Simulation summary

orthorhombic CoMoP<sub>4</sub> (space group No. 18)
functional: r2SCAN+rVV10
total magnetic moment per atom: 0.00 Bohr magnetons per atom

orthorhombic CrSi (space group No. 63)
functional: DFT-r2SCAN
total magnetic moment per atom: 0.00 Bohr magnetons per atom

orthorhombic PtRh<sub>11</sub>CrMo<sub>3</sub> (space group No. 38)
functional: DFT-r2SCAN
total magnetic moment per atom: 0.00 Bohr magnetons per atom

tetragonal Bi<sub>2</sub>SnAgRb (space group No. 107)
functional: DFT-r2SCAN
total magnetic moment per atom: 0.00 Bohr magnetons per atom

KTlBiF6 (space group Cmmm)
functional: DFT-r2SCAN
total magnetic moment per atom: 0.00 Bohr magnetons per atom

HfMnZn2 (space group R3m)
functional: DFT-r2SCAN
total magnetic moment per atom: 0.44 Bohr magnetons per atom

Cu4SnTe4 (space group P-1)
functional: r2SCAN+rVV10
total magnetic moment per atom: 0.00 Bohr magnetons per atom

MgGe2Se5 (space group Cc)
functional: r2SCAN+rVV10
total magnetic moment per atom: 0.00 Bohr magnetons per atom

Ti3Cu3Sb4 (space group P-3m1)
functional: r2SCAN+rVV10
total magnetic moment per atom: 0.00 Bohr magnetons per atom

orthorhombic In<sub>2</sub>CuSi<sub>2</sub>N<sub>5</sub> (space group No. 57)
functional: DFT-r2SCAN
total magnetic moment per atom: 0.00 Bohr magnetons per atom

monoclinic YCa<sub>3</sub>Te<sub>4</sub> (space group No. 12)
functional: DFT-r2SCAN
total magnetic moment per atom: 0.00 Bohr magnetons per atom

cubic Cu<sub>3</sub>Ba<sub>3</sub>Ge<sub>20</sub> (space group No. 223)
functional: DFT-r2SCAN
total magnetic moment per atom: 0.00 Bohr magnetons per atom

trigonal KAsTeO<sub>6</sub> (space group No. 149)
functional: r2SCAN+rVV10
total magnetic moment per atom: 0.00 Bohr magnetons per atom

monoclinic VSbP (space group No. 12)
functional: r2SCAN+rVV10
total magnetic moment per atom: 0.00 Bohr magnetons per atom

tetragonal Co<sub>3</sub>CuO<sub>4</sub> (space group No. 121)
functional: r2SCAN+U
total magnetic moment per atom: 0.00 Bohr magnetons per atom

monoclinic CsPO<sub>3</sub> (space group No. 14)
functional: DFT-r2SCAN
total magnetic moment per atom: 0.00 Bohr magnetons per atom

tetragonal Pd<sub>3</sub>Te (space group No. 82)
functional: DFT-r2SCAN
total magnetic moment per atom: 0.00 Bohr magnetons per atom

NaMnO2 (space group I41/amd)
functional: r2SCAN+U
total magnetic moment per atom: 0.00 Bohr magnetons per atom

TiGe2O6 (space group P42/mnm)
functional: r2SCAN+U
total magnetic moment per atom: 0.00 Bohr magnetons per atom

monoclinic NiBi<sub>2</sub>S<sub>5</sub> (space group No. 10)
functional: r2SCAN+rVV10
total magnetic moment per atom: 0.00 Bohr magnetons per atom

orthorhombic FeKO<sub>2</sub> (space group No. 61)
functional: DFT-r2SCAN
total magnetic moment per atom: 0.00 Bohr magnetons per atom

Cu3WO6 (space group Pa-3)
functional: r2SCAN+U
total magnetic moment per atom: 0.00 Bohr magnetons per atom

MnAlSi (space group P4/nmm)
functional: DFT-r2SCAN
total magnetic moment per atom: 0.71 Bohr magnetons per atom

monoclinic AlScNiS<sub>4</sub> (space group No. 9)
functional: r2SCAN+rVV10
total magnetic moment per atom: 0.00 Bohr magnetons per atom